Computed values

r²SCAN ΔSCF predicts that Be on B's site next to C on B's site in BN (space group F-43m) (charge 0, atom: N with 1 C at 1.46 Å, 2 B at 1.56 to 1.57 Å and 1 Be at 1.68 Å, 1.5 Å from the defect) (remark: such values missed their lab check) has a binding-energy shift of the N 1s photoemission peak from its position in the defect-free material of 0.27 eV, an initial-state N 1s binding-energy shift with respect to the pristine crystal of 0.24 eV and a core-hole screening component of the nitrogen 1s XPS chemical shift vs. the defect-free crystal of 0.03 eV.

PBEsol ΔSCF on r²SCAN+rVV10 geometries gives an N atom (in a molecule with no bond to the surface; bonded to 2 C and Ta; N-C 1.45 to 1.46 Å, N-Ta 1.98 Å) of intact adsorbed Ta(NMe2)5 on (0001) face of beta-Si₃N₄ bearing 6.0 NH₂ and 6.0 NH species per square nanometre (θ = 0.67 nm⁻²) (remark: not checked against measurements) a core-level N 1s binding-energy shift (relative to N bonded to 2 C and Ta in gaseous Ta(NMe2)5, 1.45, 1.45 and 1.98 Å from its heavy neighbours) of -0.99 eV.

PBEsol ΔSCF on r²SCAN+rVV10 geometries gives an N atom (bonded to 2 C and Si) of intact adsorbed SiH(NMe2)3 on bare Ge(100) slab with p(2×2) dimer buckling (θ = 0.78 nm⁻²) (remark: not checked against measurements) a N 1s core-level shift relative to N bonded to 2 C and Si in gas-phase SiH(NMe2)3 of 0.95 eV.

r²SCAN ΔSCF on r²SCAN+rVV10 geometries predicts that an N atom (bonded to 2 C and Hf, and to In of the surface; one of 2 alike) of intact adsorbed Hf(NEtMe)4 on (111)-oriented bixbyite In₂O₃ with a bare surface (θ = 0.56 nm⁻²) (remark: not checked against measurements) has a N 1s core-level shift relative to N bonded to 2 C and one Hf in gas-phase Hf(NEtMe)4 of 0.71 eV, a N 1s initial-state shift vs. N bonded to 2 C and Hf in TEMAHf vapor of 1.87 eV and a final-state contribution to the N 1s core-level shift relative to N bonded to 2 C and Hf in gas-phase Hf(NEtMe)4 of -1.16 eV.

HSE06 ΔSCF gives an N atom (bonded to 3 Si at 1.71 to 1.76 Å; 3.9 Å from the defect's centre; 4.3 Å into the amorphous Si3N4 from the interface) at an N vacancy (charge +1; 3.6 Å into the amorphous Si3N4 from the interface) in a stack of Si(111)–Si₃N₄ interface (remark: atoms' shifts narrowly missed their lab check; one small model of the interface; atoms move off their sites) a ΔBE(N 1s) vs. the interior mean of defect-free amorphous Si₃N₄ of 0.80 eV.

r²SCAN ΔSCF gives the N-vacancy pair (NP–VGa) in gallium(III) phosphide (GaP) (charge -3, atom: N with 3 Ga at 1.91 Å, part of the defect) (remark: such values missed their lab check; one k-point can split like atoms by about 0.3 eV) a N 1s BE shift referenced to the nitrogen-on-phosphorus defect with charge 0 of -2.12 eV, an initial-state component of the N 1s XPS chemical shift, referenced to nitrogen substituting for phosphorus in the 0 charge state of -2.32 eV and a final-state component of the N 1s CLS (vs. N_P with q = 0) of 0.20 eV.

r²SCAN ΔSCF gives an N atom (bonded to 6 Ti at 2.10 to 2.17 Å; 3.0 Å from the defect's centre; 2.1 Å into the electrode from the electrode's outer plane) at O on N's site (4.3 Å into the electrode from the electrode's outer plane) in a stack of amorphous Al₂O₃ sandwiched between TiN(001) electrodes with 5.2 additional O atoms/nm² (remark: atoms' shifts narrowly missed their lab check; one small model of the interface; the stack has a lower, rebuilt form) a N 1s BE shift vs. the same atom without the defect of 0.12 eV.

RPBE ΔSCF on r²SCAN+rVV10 geometries predicts that an N atom (bonded to 2 C and Hf) of intact adsorbed Hf(NEtMe)4 on clean Mo(110) surface (θ = 0.65 nm⁻²) (remark: not checked against measurements; the hole is probably overscreened in this small cell; a charge-transfer final state, so the main line may lie higher) has a core-level N 1s binding-energy shift (relative to N bonded to 2 C and Hf in gaseous Hf(NEtMe)4, after adding the adsorbate-free surface's work function) of -0.10 eV.

PBEsol ΔSCF on r²SCAN geometries predicts that the N-Si pair (NO–SiLa) in A-type lanthana (charge +2, on the O site with 4 La at 2.37 to 2.45 Å, atom: N with 1 O at 1.54 Å, 1 Si at 1.77 Å and 2 La at 2.61 to 2.66 Å, part of the defect) (remark: such values missed their lab check) has a N 1s BE shift referenced to the nitrogen-on-oxygen defect with charge -1 of 3.26 eV.

PBEsol ΔSCF on r²SCAN geometries predicts that the N-H pair (N(O)–Hᵢ) in alpha-quartz germania (space group P3₁21) (charge 0, atom: N with 1 H at 1.02 Å and 2 Ge at 1.81 Å, part of the defect) (remark: such values missed their lab check) has a N 1s BE shift referenced to the nitrogen-on-oxygen defect with charge -1 of 2.52 eV.

PBEsol ΔSCF on r²SCAN+rVV10 geometries predicts that an N atom (in C6H16HfN2; bonded to 2 C and Hf; one of 2 alike) of the adsorbed product of the step O-H* + O-Hf(NEtMe)3* → (O)2Hf(NEtMe)2* + HNEtMe (earlier: Hf(NEtMe)4 binds at O-H and loses NEtMe as HNEtMe) on amorphous HfO₂ with 6.7 OH groups/nm² (θ = 0.84 nm⁻²) (remark: not checked against measurements; one small patch, and a learned potential made the glass; the product may have lower forms) has a N 1s core-level shift relative to N bonded to 2 C and one Hf in gas-phase Hf(NEtMe)4 of -0.97 eV.

HSE06 ΔSCF on r²SCAN geometries predicts that the N-N pair (NC–NC) in 4H-silicon carbide (4H polytype, charge 0, on the C site with 4 Si at 1.89 Å and the C site with 4 Si at 1.88 to 1.90 Å, atom: N with 3 Si at 1.79 to 1.80 Å, part of the defect) (remark: such values missed their lab check) has a N 1s BE shift referenced to the nitrogen-on-carbon defect with charge +1 of -1.72 eV.

r²SCAN ΔSCF on r²SCAN+rVV10 geometries predicts that an N atom (in C4H14HfN3; bonded to 2 C and Hf; one of 2 alike) of the adsorbed product of the step O-Hf(C5H5)(NMe2)2* + NH3 → O-Hf(NH2)(NMe2)2* + CpH (earlier: HfCp(NMe2)3 binds at O-H and loses NMe2 as HNMe2) on α-cristobalite SiO₂(101) surface with 4.9 single silanol groups per nm² (θ = 0.61 nm⁻²) (remark: not checked against measurements; the product may have lower forms) has a N 1s core-level shift (CLS) vs. N bonded to 2 C and Hf in gas-phase CpHf(NMe2)3, averaged over 3 such atoms of 0.15 eV, an initial-state part of the N 1s shift relative to N bonded to 2 C and Hf in gaseous HfCp(NMe2)3, a mean over 3 such atoms of 0.53 eV and a final-state contribution to the N 1s core-level shift vs. N bonded to 2 C and Hf in gas-phase HfCp(NMe2)3, averaged over 3 such atoms of -0.38 eV.

PBEsol ΔSCF on r²SCAN geometries gives the Be-F pair (BeGa–FN) in gallium(III) nitride (GaN) (charge +1, atom: N with 1 Be at 1.70 Å and 3 Ga at 1.95 to 1.97 Å, 1.7 Å from the defect) (remark: such values missed their lab check) a binding-energy shift of the N 1s photoemission peak from its position in the defect-free material of 0.10 eV.

r²SCAN ΔSCF on HSE06 geometries predicts that an N atom (bonded to 2 Si at 1.63 to 1.65 Å with an angle of 117°; 2.7 Å from the defect's centre; 3.5 Å into the amorphous Si3N4 from the interface at the Ga face (0001) of GaN) at an N vacancy (charge -1; 5.1 Å into the amorphous Si3N4 from the interface at the Ga face (0001) of GaN) in a stack of Si3N4 on the polar faces of GaN (remark: atoms' shifts narrowly missed their lab check; one small model of the interface; includes a wider rearrangement of the stack; atoms move off their sites; a lower structure may be missing; includes this model's interface dipole) has a shift in the nitrogen 1s core-electron binding energy from its mean inside the pristine GaN of -1.97 eV.

r²SCAN ΔSCF on r²SCAN+rVV10 geometries predicts that an N atom (in C6H14N; bonded to 2 C, and to Al of the surface) of the adsorbed product of the step SiH3(NiPr2) → SiH3* + NiPr2* on bare AlN (101̄0) substrate (θ = 1.08 nm⁻²) (remark: not checked against measurements; the product may have lower forms) has a N 1s binding energy shift relative to N bonded to 2 C and Si in gas-phase SiH₃(NiPr₂) of -1.01 eV, a ΔEIS(N 1s) vs. N bonded to 2 C and Si in gaseous SiH₃(NiPr₂) of 0.52 eV and a final-state effect on the nitrogen 1s binding-energy shift relative to nitrogen bonded to 2 C and Si in gas-phase SiH₃(NiPr₂) of -1.53 eV.

PBEsol ΔSCF on r²SCAN geometries predicts that an N atom (bonded to 6 Ti at 2.05 to 2.20 Å; bonded to the added Ti; in the electrode's outer plane) at Ti on Si's site (2.1 Å into the amorphous SiO2 from the electrode's outer plane) in a stack of amorphous SiO₂ sandwiched between TiN(001) electrodes with 1.7 additional O atoms/nm² (remark: atoms' shifts narrowly missed their lab check; one small model of the interface) has a N 1s BE shift vs. the same atom without the defect of 0.09 eV, an initial-state part of the defect-induced N 1s BE shift (same atom, with vs. without the defect) of 0.37 eV and a screening part of the defect-induced N 1s core-level shift (same atom, with vs. without the defect) of -0.28 eV.

r²SCAN ΔSCF on HSE06 geometries gives an N atom (bonded to 1 Si at 1.89 Å, 1 Al at 1.96 Å and 2 Ga at 1.97 Å; bonded to the added Si; 1.3 Å into the Al0.25Ga0.75N from the interface at the metal face (0001) of Al0.25Ga0.75N) at a Ga dangling bond (backed by three N) with Si in place of the Ga (charge 0; 0.5 Å into the Al0.25Ga0.75N from the interface at the metal face (0001) of Al0.25Ga0.75N) in a stack of Al₀.₂₅Ga₀.₇₅N/SiO₂ heterostructure formed on the polar surfaces of Al₀.₂₅Ga₀.₇₅N (remark: atoms' shifts narrowly missed their lab check; one small model of the interface) a N 1s BE shift vs. the same atom without the defect of 0.15 eV.

r²SCAN ΔSCF on HSE06 geometries predicts that an N atom (bonded to 3 Si at 1.70 to 1.77 Å; 2.5 Å from the defect's centre; 0.4 Å into the amorphous Si4O5N2 from the interface) at an O vacancy with added NH (charge 0; 0.2 Å into the amorphous Si4O5N2 from the interface) in a stack of Si(001)–Si₄O₅N₂ interface (remark: atoms' shifts narrowly missed their lab check; one small model of the interface) has a N 1s BE shift vs. the same atom without the defect of 0.20 eV.

PBEsol ΔSCF on r²SCAN+rVV10 geometries predicts that an N atom (bonded to 2 C and Ta, and to Ga of the surface) of intact adsorbed Ta(NMe2)5 on bare GaAs(110) (coverage 0.74 per nm²) (remark: not checked against measurements) has a nitrogen 1s core-level binding-energy shift relative to N bonded to 2 C and Ta in gaseous Ta[N(CH3)2]5, mean of 5 atoms of this kind of 0.23 eV.

r²SCAN ΔSCF on r²SCAN+rVV10 geometries predicts that an N atom (in C10H31N5Ta, which has no bond to the surface; bonded to 2 C and Ta; N-C 1.45 Å, N-Ta 1.99 Å; one of 3 alike) of reacted Ta(NMe2)5 (turned into C10H31N5Ta (with H from the slab, with no bond to the surface)) on Ru(0001) with 1 ML of H in fcc sites (θ = 0.99 nm⁻²) (remark: not checked against measurements; other products may be lower; the hole is probably overscreened in this small cell; a charge-transfer final state, so the main line may lie higher) has a core-level N 1s binding-energy shift (relative to N bonded to 2 C and Ta in gaseous Ta(NMe2)5, a mean over 5 such atoms, after adding the adsorbate-free surface's work function) of 2.19 eV and a final-state (screening) part of the N 1s shift (relative to N bonded to 2 C and Ta in gaseous Ta(NMe2)5, a mean over 5 such atoms, after adding the adsorbate-free surface's work function) of -1.08 eV.

CCSD(T) with a fixed core hole on r²SCAN+rVV10 geometries gives an N atom (bonded to 2 C) of gaseous imidazole (isolated molecule) a N 1s core-level shift with respect to N bound to 3 H atoms in gaseous NH₃ of -1.14 eV.

CCSD(T) with a fixed core hole on r²SCAN+rVV10 geometries predicts that an N atom (bonded to N and O) of gaseous nitrous oxide (N2O) (gas phase, single molecule) (remark: less sure, as its T1 diagnostic is high) has a N 1s core-level shift with respect to N bound to 3 H atoms in gaseous NH₃ of 7.15 eV.

CCSD(T) with a fixed core hole on r²SCAN+rVV10 geometries predicts that an N atom (bonded to 2 C) of gaseous N,N'-dimethylacetamidine (HMe-amd) (gas phase, single molecule) has a N 1s core-level shift with respect to N bound to 3 H atoms in gaseous NH₃ of -2.34 eV.